Computed values

Compound & Space group & Theory & Result \\
\hline
Cu$_3$Ag$_5$HP$_4$O$_{16}$ & C2/c & r2SCAN+U & electron occupation of the 4d subshell per silver atom 9.9; occupied Ag 4d band center relative to the valence band maximum -1.41 eV; electron occupation of the 3d subshell per copper atom 9.2; occupied Cu 3d band center relative to the valence band maximum -3.87 eV; electron occupation of the 1s subshell per hydrogen atom 0.4; occupied H 1s band center relative to the valence band maximum -9.32 eV \\
VNb$_4$Li$_3$O$_{12}$ & P1 & r2SCAN+U & electron occupation of the 4d subshell per niobium atom 2.6; niobium 4d band centre (filled states only, Fermi level at zero) -6.79 eV; electron occupation of the 3d subshell per vanadium atom 3.4; vanadium 3d band centre (filled states only, Fermi level at zero) -2.31 eV; electron occupation of the 2p subshell per oxygen atom 4.9; oxygen 2p band centre (filled states only, Fermi level at zero) -5.75 eV \\
cubic perovskite CoCaH$_3$ & - & r2SCAN & electron occupation of the 3d subshell per cobalt atom 8.0; occupied Co 3d band center relative to the valence band maximum -0.88 eV; electron occupation of the 1s subshell per hydrogen atom 1.5; occupied H 1s band center relative to the valence band maximum -4.83 eV \\
Y$_3$K$_3$TeS$_8$ & R$\bar{3}$m & r2SCAN+rVV10 & electron occupation of the 3p subshell per sulfur atom 4.9; occupied S 3p band center relative to the valence band maximum -1.85 eV \\
MgHf2MnIr2Al2 & P-4m2 & r2SCAN & electron occupation of the 3p subshell per aluminum atom 2.7; aluminum 3p band centre (filled states only, Fermi level at zero) -3.62 eV \\
CuSrGe & Imm2 & r2SCAN & electron occupation of the 3d subshell per copper atom 9.8; copper 3d band centre (filled states only, Fermi level at zero) -3.10 eV; electron occupation of the 4s subshell per germanium atom 1.7; germanium 4s band centre (filled states only, Fermi level at zero) -8.51 eV; electron occupation of the 4p subshell per germanium atom 3.7; germanium 4p band centre (filled states only, Fermi level at zero) -2.40 eV \\
CaBa$_2$AsO$_6$ & Fm$\bar{3}$m & r2SCAN & electron occupation of the 5p subshell per barium atom 5.9; barium 5p band centre (filled states only, Fermi level at zero) -10.55 eV; electron occupation of the 4s subshell per arsenic atom 0.6; arsenic 4s band centre (filled states only, Fermi level at zero) -8.39 eV; electron occupation of the 4p subshell per arsenic atom 1.1; arsenic 4p band centre (filled states only, Fermi level at zero) -4.72 eV \\
Pb$_2$CdB$_2$O$_6$ & C2/m & r2SCAN & electron occupation of the 6s subshell per lead atom 1.9; occupied Pb 6s band center relative to the valence band maximum -5.55 eV; electron occupation of the 6p subshell per lead atom 0.9; occupied Pb 6p band center relative to the valence band maximum -3.30 eV; electron occupation of the 4d subshell per cadmium atom 9.9; occupied Cd 4d band center relative to the valence band maximum -6.62 eV \\
Ca$_9$B$_2$C$_4$Cl$_8$ & Cmcm & r2SCAN & electron occupation of the 2p subshell per boron atom 2.5; electron occupation of the 2p subshell per carbon atom 4.0; occupied C 2p band center relative to the valence band maximum -1.65 eV; electron occupation of the 3p subshell per chlorine atom 5.8; occupied Cl 3p band center relative to the valence band maximum -5.18 eV \\
AlTaNi$_2$ & P6$_3$/mmc & r2SCAN & electron occupation of the 3d subshell per nickel atom 8.8; nickel 3d band centre (filled states only, Fermi level at zero) -2.66 eV; electron occupation of the 5d subshell per tantalum atom 4.0; tantalum 5d band centre (filled states only, Fermi level at zero) -2.96 eV; electron occupation of the 3p subshell per aluminum atom 2.6; aluminum 3p band centre (filled states only, Fermi level at zero) -3.63 eV \\
ScMgPdPt & P4mm & r2SCAN & electron occupation of the 3d subshell per scandium atom 1.8; scandium 3d band centre (filled states only, Fermi level at zero) -2.92 eV; electron occupation of the 4d subshell per palladium atom 9.5; palladium 4d band centre (filled states only, Fermi level at zero) -3.47 eV; electron occupation of the 5d subshell per platinum atom 9.2; platinum 5d band centre (filled states only, Fermi level at zero) -3.67 eV \\
Ta$_4$ZnS$_8$ & F$\bar{4}$3m & r2SCAN & electron occupation of the 3d subshell per zinc atom 10; occupied Zn 3d band center relative to the valence band maximum -7.12 eV; electron occupation of the 5d subshell per tantalum atom 3.8; electron occupation of the 3p subshell per sulfur atom 4.6; occupied S 3p band center relative to the valence band maximum -3.73 eV \\
Ca3MgIn & Cmcm & r2SCAN & electron occupation of the 5s subshell per indium atom 1.7; indium 5s band centre (filled states only, Fermi level at zero) -5.20 eV; electron occupation of the 5p subshell per indium atom 3.7; indium 5p band centre (filled states only, Fermi level at zero) -1.29 eV \\
InRb$_2$CsSb$_2$ & Ibam & r2SCAN+rVV10 & electron occupation of the 5p subshell per indium atom 1.9; electron occupation of the 5s subshell per antimony atom 1.7; occupied Sb 5s band center relative to the valence band maximum -8.05 eV; electron occupation of the 5p subshell per antimony atom 4.2; occupied Sb 5p band center relative to the valence band maximum -1.03 eV \\
AuAsTe$_2$ & P2 & r2SCAN+rVV10 & electron occupation of the 5d subshell per gold atom 9.7; occupied Au 5d band center relative to the valence band maximum -3.68 eV; electron occupation of the 4s subshell per arsenic atom 1.9; occupied As 4s band center relative to the valence band maximum -10.84 eV; electron occupation of the 4p subshell per arsenic atom 3.0; occupied As 4p band center relative to the valence band maximum -4.18 eV \\
CoYGe & P4/nmm & r2SCAN & electron occupation of the 4p subshell per germanium atom 3.3; germanium 4p band centre (filled states only, Fermi level at zero) -3.00 eV \\
Mn$_3$CaBr$_8$ & R$\bar{3}$m & r2SCAN+U+rVV10 & electron occupation of the 3d subshell per manganese atom 5.2; occupied Mn 3d band center relative to the valence band maximum -3.18 eV; electron occupation of the 4p subshell per bromine atom 5.6; occupied Br 4p band center relative to the valence band maximum -1.98 eV \\
C11H8O3 & C2/c & r2SCAN+rVV10 & electron occupation of the 2p subshell per carbon atom 2.7; occupied C 2p band center relative to the valence band maximum -5.09 eV; electron occupation of the 1s subshell per hydrogen atom 0.7; occupied H 1s band center relative to the valence band maximum -5.91 eV; electron occupation of the 2p subshell per oxygen atom 4.5; occupied O 2p band center relative to the valence band maximum -4.75 eV \\
orthorhombic PdSe2 & Pbca & r2SCAN+rVV10 & electron occupation of the 4d subshell per palladium atom 9.0; palladium 4d band centre (filled states only, Fermi level at zero) -3.42 eV; electron occupation of the 4p subshell per selenium atom 4.2; selenium 4p band centre (filled states only, Fermi level at zero) -4.38 eV \\
HgScC$_2$O$_6$ & P$\bar{1}$ & r2SCAN & electron occupation of the 2p subshell per oxygen atom 4.8; occupied O 2p band center relative to the valence band maximum -3.54 eV \\
Sc2Cu2Sb & P4/mbm & r2SCAN & electron occupation of the 5p subshell per antimony atom 4.0; antimony 5p band centre (filled states only, Fermi level at zero) -3.58 eV \\
TiMn$_2$Na$_2$S$_6$ & C2/m & r2SCAN & electron occupation of the 3d subshell per manganese atom 5.2; occupied Mn 3d band center relative to the valence band maximum -3.12 eV; electron occupation of the 3d subshell per titanium atom 2.5; electron occupation of the 3p subshell per sulfur atom 4.8; occupied S 3p band center relative to the valence band maximum -2.78 eV \\
Ni$_3$O$_4$ & C2/m & r2SCAN+U & electron occupation of the 3d subshell per nickel atom 8.1; nickel 3d band centre (filled states only, Fermi level at zero) -3.87 eV; electron occupation of the 2p subshell per oxygen atom 5.0; oxygen 2p band centre (filled states only, Fermi level at zero) -4.15 eV \\
WTiGe & Pnma & r2SCAN & electron occupation of the 3d subshell per titanium atom 2.9; titanium 3d band centre (filled states only, Fermi level at zero) -2.12 eV; electron occupation of the 5d subshell per tungsten atom 5.1; tungsten 5d band centre (filled states only, Fermi level at zero) -3.00 eV; electron occupation of the 4s subshell per germanium atom 1.3; germanium 4s band centre (filled states only, Fermi level at zero) -10.07 eV \\